First-principles data

With r²SCAN+D3(BJ), we obtain for a neutral K-on-Ca antisite in K2CaSnO4 (P2/m) (32-atom cell, from the pure elements) an E_form of 5.98 eV.

Calculations on a neutral Co-on-Ta antisite in TaNbRu4Co2 (Pmm2) (32-atom cell) with r²SCAN yield an average outward displacement of the defect's nearest neighbors of -0.070 Å and a max. displacement of host atoms of 0.089 Å.

Calculations on Zn₂SiF₈ (#12) with r²SCAN yield a formation enthalpy of -2.91 eV per atom.

Calculations on CaSc4Ga5 (P4/mmm) with r²SCAN+D3(BJ) yield a N(E) within ~0.2 eV of EF of 0.443 states/eV per atom.

With HSE06, we obtain for AuCu2 (I4/mmm) a calculated band gap of 0.00 eV.

With PBEsol, we obtain for the (0001) surface plane of FeCo₄ (#166) (t_film = 4.0 Å) a magnetization M of 2.02 μ_B/atom.

Calculations on the (010) surface plane of CoPt₂Ge₄ (#12) (t_film = 8.3 Å) with HSE12 yield a calculated band gap of 0.00 eV.

With LDA, we obtain for the (100) surface of Sc2MoSi2 (P4/mbm) (6.7 Å film) a N(E) within ~0.2 eV of EF of 1.073 states/eV per atom.

Calculations on the (110) surface plane of Zr₂RuPd (#123) (t_film = 6.8 Å) with HSE06 yield a N(E) within ~0.2 eV of EF of 0.575 states/eV per atom.

With SevenNet-l3i5 (machine-learned potential), we obtain for CaPtP (#194) an elastic tensor component C44 of 23.10 GPa, a polycrystalline Poisson's ratio ν (Hill average) of 0.401, an isotropic aggregate VP of 4.121 km s⁻¹, a transverse sound velocity vt of the polycrystalline aggregate of 1.672 km s⁻¹ and an elastic-constant Debye temperature TD of 206.6 K.

With PET-OMat-S (machine-learned potential), we obtain for Sn₂PtS₃Se₃ (#156) (remark: doubtful: it includes the strain energy of another functional's geometry) a formation enthalpy of -0.34 eV per atom.

Calculations on the (110) surface of CsIF (I4/mmm) (12.3 Å film) with HSE12 yield an electron affinity χ of 2.47 eV.

With LDA, we obtain for In4GaAs5 (I4/m) a N(E) within ~0.4 eV of EF of 0.517 states/eV per atom.

Calculations on a neutral O vacancy (site 3 of 6) in La2YScO6 (Pm) (30-atom cell, from the pure elements) with PBEsol yield an E_form of 6.23 eV.

With HSE06, we obtain for SrYAgSSe₂ (#63) a calculated smallest direct gap of 2.662 eV.

Calculations on Pd₈SnAs₂ (#2) with HSE06 yield a calculated band gap of 0.00 eV.

With SCAN+rVV10, we obtain for Eu_Y (site 2 of 4) in Ba₃Y₄O₉ (#146) (sublattice concentration 1/8) a total magnetization of the cell of 6 μB and a max. atomic spin moment ms of 6.040 μB.

Calculations on VMn₅Ga₄ (#123) with PET-OMat-S (machine-learned potential) yield a bulk modulus B0 of 98 GPa.

With r²SCAN, we obtain for NbIrCu4 (F-43m) a cell length a of 6.717 Å.

Calculations on Y₄BiP₃S₄ (#121) with r²SCAN yield an average volume per atom of 20.8 A^3/atom.

With r²SCAN, we obtain for Br_Te (next to 1 V and 2 Zr) in a sheet of ZrVTe₄ (sublattice concentration 1/24) a N(E) within ~0.4 eV of EF of 0.446 states/eV per atom, a spin polarization near EF of 58.25 % and a max. atomic spin moment ms of 2.024 μB.

Calculations on the (010) surface of TaW2Mo4 (Cm) (4.7 Å film) with PBEsol yield a N(E) within ~0.2 eV of EF of 1.247 states/eV per atom.

Calculations on WHfTe₂S₂ (#8) with rVV10 yield a formation enthalpy of -0.67 eV per atom.

With PBEsol, we obtain for ScTi₂Ru₃ (#123) a bulk modulus B0 of 203 GPa.

With PBEsol, we obtain for Nb₃Hf₂VGeSi₂ (#38) a formation enthalpy of -0.54 eV per atom.

Calculations on the (001) surface of SrZrO3 (C2/c) (5.5 Å film) with r²SCAN yield an IP of 6.13 eV.

Calculations on Cd_Zn in CaZn₂GaAl (#119) (sublattice concentration 1/10) with PBEsol yield a N(E) within ~0.4 eV of EF of 0.345 states/eV per atom.

With r²SCAN+SOC, we obtain for the (110) surface of Pt4AuCu (P4/mmm) (7.8 Å film) (remark: doubtful: it includes the strain energy of another functional's geometry) a surface energy per unit area of 1.87 J/m2.

Calculations on Fe₂Ni₃ (#12) with r²SCAN yield a N(E) within ~0.4 eV of EF of 0.727 states/eV per atom, a spin polarization near EF of -62.58 %, a VRH shear modulus G of 73.38 GPa, a VRH Young's modulus of 196.0 GPa, a max. atomic spin moment ms of 3.052 μB and a polycrystalline Poisson's ratio ν (Hill average) of 0.336.

With PBEsol, we obtain for WNi₂Cu (#123) an elastic-constant Debye temperature TD of 397.9 K.

With PBEsol, we obtain for V₇Mo₂ (#12) a N(E) within ~0.2 eV of EF of 1.337 states/eV per atom.

With PBEsol, we obtain for Cu2CdHfS4 (Fmm2) (remark: doubtful: it relaxed to a cell whose proportions differ from the given one's by over 8%) an electron effective mass m* of 0.67 m_e.